DFT results

At the PBEsol level, SrTiO3 (perovskite, 8 f.u. cell, 1 Y in place of Ti, 1 F in place of O) (most stable configuration found, fully relaxed, P1 symmetry, pseudocubic a ≤ b ≤ c) (remark: not checked against measurements; omits the quantum motion that keeps real SrTiO3 non-polar; includes local shifts around the defects) shows an average polar shift of Ti in the a direction of 0.079 Å, a mean polar displacement Δ_Ti along b of 0.092 Å and a mean Ti polar displacement along the c axis of 0.093 Å.
According to r2SCAN, an In atom (neighbours O at 2.09, 2.10, 2.10 and 2.25 Å; nearest metal Ga at 3.21 Å; 2.03 Å from the defect) with the most spin in its sphere at an O vacancy holding one H (charge 0; as H on metal; the missing O was bonded to 2 In, 1 Ga and 1 Zn; nearest metals In at 1.9 Å, In at 2.0 Å, In at 2.6 Å, In at 2.8 Å and Ga at 3.4 Å) in amorphous In-Ga-Zn oxide (In:Ga:Zn = 2:3:1) (remark: not checked against measurements; a learned potential made the glass; this method's Ga and In couplings were 30 to 70% too small in two measured radicals; the isotropic part lacks core polarization; this form is never the stable one in HSE06) has a ¹¹⁵In Fermi contact hyperfine coupling of 2015 MHz, a smallest-magnitude principal value of the ¹¹⁵In hyperfine tensor of 1966 MHz, a principal hyperfine parameter Aii of ¹¹⁵In (second largest in magnitude) of 1972 MHz and an A_max(¹¹⁵In) (hyperfine principal value of largest magnitude) of 2107 MHz.
At the r²SCAN+rVV10 level, the band of the rock of CH3 bonded to Si (mixed with the antisymmetric Si-C stretch of CH3 bonded to Si; the 3rd highest in wavenumber of 3 such; 2 modes per cell) at the reacting site after the step N-H* + SiMe3(NMe2) → N-SiMe3* + HNMe2 on α-cristobalite SiO2(101) at a coverage of 4.9 NH2 nm⁻² (1.6 nm² per periodic cell) (remark: one of several forms of this termination; the product may have lower forms) shows a proportion of the band due to the named motion of 74 %.
According to DD-PBE0 on r²SCAN geometries, a single Cd atom inserted into an organosilicate glass network (SiCOH) with a 2:3 ratio of methyl groups to Si atoms (+2 charge state, Fermi level at the middle of the gap, averaged over supercells using the most stable site in each) (remark: not checked against measurements; the glass is a bond-switching model) has an E_sol (ref. free Cd atom) of 1.42 eV.
According to LAK on r²SCAN geometries, an O atom (bonded to 2 Ga and 1 Zn; 2.69 Å from the defect) at interstitial H (charge -1; as H on metal; nearest metals Ga at 1.6 Å, Zn at 2.0 Å, Ga at 2.8 Å, In at 3.0 Å and Ga at 3.3 Å) in am-InGaZnO4 (remark: such values missed their lab check; a learned potential made the glass; usually not the lowest form at this charge; includes a lasting rearrangement of the glass) has an oxygen-17 quadrupolar coupling C_Q of 5.15 MHz.
According to HSE06 ΔSCF on r²SCAN geometries, a Ga atom (neighbours O at 1.80, 1.88, 1.88 and 1.92 Å; nearest metal In at 2.91 Å) in amorphous In-Ga-Zn oxide (In:Ga:Zn = 5:1:3) (defect-free, quenched sample 1) (remark: not checked against measurements; a learned potential made the glass) has a Ga 2p BE shift vs. mean Ga BE of the defect-free film of 0.16 eV.
According to r²SCAN+rVV10, SiCl4 adsorbed on GaN(0001), with H on three in four of the top Ga atoms (undissociated, 0.95 molecules/nm²) (remark: the slab has an unscreened polarization field; at best metastable, as a reacted form is lower in r2SCAN+rVV10; a bond of the surface opens) has a Bader charge on the adsorbate (net, positive for electron loss) of 0.05 e and an E_vac(after adsorption) − E_vac(before adsorption) of -0.96 eV.
At the LDA on rescaled PBEsol geometries level, a (221) slab of NiSi2 (nickel silicide) (fluorite structure, unreconstructed, terrace ending in a whole Si-Ni-Si layer, vicinal to (111), third lowest-energy edge termination in PBEsol at midway chemical potentials, whose least coordinated atom is Si with 4 neighbours, with 1 more Si atom per period than the crystal and its terraces would have) (remark: not checked against measurements) shows an electron work function of 5.0 eV.
At the PBE0-D3(BJ)//ωB97X-D3(BJ) level, cleavage of the SiFBrI–I bond in gas-phase SiFBrI2 (remark: not checked against measurements) shows a BDE(0 K) of 3.01 eV.
According to HSE06 on r²SCAN+rVV10 geometries, N on the O sublattice at the 180° domain boundary on (010) in polar orthorhombic HfO2 (Pca2_1, No. 29) (Pbca-type wall (tetragonal X2⁻ mode changes sign, polar layers in register), net charge -1, defect at fractional position (0.25, 0.25, 0.25) of the nonpolar parent, O site with CN = 4, wall area 53 Å² per defect, wall migration by the shift-across path (O crosses the cation plane)) (remark: not checked against measurements) has a domain-wall motion barrier without the defect, for the same wall area of 0.930 eV.
According to rev-vdW-DF2, Hf(N(CH3)2)2 adsorbed on Si-terminated HfSi(210) (axes b < c < a) has a Bader charge on the adsorbate (net) of 0.12 e, a ΔΦ (after minus before adsorption) at one adsorbate per 1.07 nm² of -1.29 eV and a wavenumber of the stiffest harmonic adsorbate mode of 3001 cm^-1.
According to HSE06, a titanium–oxygen divacancy (V_Ti–V_O) in rutile TiO2 (charge -1, spin 1/2, about C1 symmetry, nucleus: O with 3 Ti at 1.89 to 2.07 Å, 2.84 Å from the atom with the most spin) (remark: this charge is never the stable one) has a smallest-magnitude principal value of the ¹⁷O hyperfine tensor of -0.04 MHz, a principal component of A(¹⁷O) with the second-largest magnitude of 0.08 MHz, a ¹⁷O HFC principal value Aii (greatest in magnitude) of -11.0 MHz and a core spin-polarisation contribution to A_iso(¹⁷O) of 2.94 MHz.
At the HSE06 on r²SCAN geometries level, an added Al atom in a-Al2SiO5 (+3 charge state, Fermi level at the middle of the gap, averaged over supercells using the most stable site in each) (remark: not checked against measurements; a learned potential made the glass) shows an E_sol (ref. free Al atom) of -5.36 eV.
At the r2SCAN level, an O atom (bonded to 2 In and 2 Zn; 1.81 Å from the defect) at interstitial H (charge +1; as a hydroxyl; nearest metals Zn at 2.3 Å, In at 2.3 Å, Zn at 2.4 Å, Ga at 2.7 Å and Zn at 3.0 Å) in amorphous In-Ga-Zn-O (In:Ga:Zn = 2:1:3) (remark: such values missed their lab check; a learned potential made the glass) shows an oxygen-17 quadrupolar coupling C_Q of -2.51 MHz and a quadrupolar asymmetry parameter ηQ of 0.88.
According to rev-vdW-DF2, AlMe2Cl adsorbed on bare TiN(111), ending in Ti (undissociated, 1.08 molecules/nm²) (remark: the same calculation in r2SCAN+rVV10 missed its lab check; the program warned about an electronic state; may include a change of the slab's magnetic state; at best metastable, as a reacted form is lower in r2SCAN+rVV10) has an energy of adsorption from one-half of an isolated [(CH3)2AlCl]2 molecule of -2.22 eV.
According to optB88-vdW//rev-vdW-DF2, AlH3(N(CH3)3) on Ir(111) (remark: the same calculation in rev-vdW-DF2 missed its lab check) has an Ead (negative = bound) of -4.27 eV and an E_form using solid Al and CH4, NH3 and H2 gases as references of -1.89 eV.